DFT results

According to r2SCAN, La$_2$Be$_2$SiO$_7$ [P$\bar{4}$2$_1$m] has a magnetization M of 0.0 Bohr magnetons per atom.

At the r2SCAN level, Mg$_3$ZnO$_4$ [P4/mmm] shows a magnetization M of 0.0 Bohr magnetons per atom.

According to HSE06, Ge2ON2 [Cmc21] has a magnetization M of 0.0 Bohr magnetons per atom.

According to r²SCAN+rVV10, Al$_2$TeS$_2$ [Cc] has a magnetization M of 0.0 Bohr magnetons per atom.

According to r2SCAN, RhIrO$_3$ [P2$_1$/c] has a magnetization M of 0.0 Bohr magnetons per atom.

At the r2SCAN level, Bi$_2$Ge$_3$O$_9$ [P6$_3$/m] shows a magnetization M of 0.0 Bohr magnetons per atom.

According to r2SCAN, BaAuSi [P2$_1$3] has a magnetization M of 0.0 Bohr magnetons per atom.

According to r2SCAN, AgTi$_2$TaS$_6$ [R$\bar{3}$] has a magnetization M of 0.0 Bohr magnetons per atom.

At the r²SCAN+rVV10 level, KSnCl3 [Pnma] shows a magnetization M of 0.0 Bohr magnetons per atom.

At the r²SCAN+D4 level, YOF [P2$_1$/c] shows a magnetization M of 0.0 Bohr magnetons per atom.

According to optB86b-vdW, tetragonal YOCl [P4/nmm] has a magnetization M of 0.0 Bohr magnetons per atom.

According to r2SCAN, PbTh(PO$_4$)$_2$ [I$\bar{4}$m2] has a magnetization M of 0.0 Bohr magnetons per atom.

According to r²SCAN+rVV10, RaAgAs [P4/nmm] has a magnetization M of 0.0 Bohr magnetons per atom.

According to r²SCAN+rVV10, TlCaI$_3$ [Pnma] has a magnetization M of 0.0 Bohr magnetons per atom.

According to r2SCAN, TiNbB$_4$ [P6/mmm] has a magnetization M of 0.0 Bohr magnetons per atom.

At the r²SCAN+rVV10 level, La$_2$HfTe$_5$ [C2/m] shows a magnetization M of 0.0 Bohr magnetons per atom.

According to r²SCAN+rVV10, RaHfS3 [Pm-3m] has a magnetization M of 0.0 Bohr magnetons per atom.

At the PBE level, YOs$_2$ [Fd$\bar{3}$m] shows a magnetization M of 0.0 Bohr magnetons per atom.

At the r2SCAN level, CoAl$_{12}$ [I4/mmm] shows a magnetization M of 0.0 Bohr magnetons per atom.

According to r²SCAN+rVV10, TbLuCl$_6$ [R$\bar{3}$] (remark: 4f moments left out) has a magnetization M of 0.0 Bohr magnetons per atom.

According to PBE, BaYBi [I4/mmm] has a magnetization M of 0.3 Bohr magnetons per atom.

At the PBE level, Li$_2$BaIr$_3$ [P6/mmm] shows a magnetization M of 0.0 Bohr magnetons per atom.

According to r²SCAN+rVV10, TlAlF$_4$ [C2/c] has a magnetization M of 0.0 Bohr magnetons per atom.

According to r²SCAN+rVV10, Ca$_3$Bi$_2$Cl$_{12}$ [P312] has a magnetization M of 0.0 Bohr magnetons per atom.